Simulation summary

DFT (r2SCAN) predicts that rhombohedral bismuth monotelluride (No. 166) (wavelength: 633, thickness: 10) has a CIE 1976 colour parameter b* of -5, a C* (CIE L*C*h) of 5, a solar-weighted absorptance of a planar surface of 41 %, a luminous transmittance in daylight (10 nm film) of 9 %, a hyperbolic window width ΔE of 0.00 eV and a difference in %R between polarizations (λ = 633 nm) of 4 points.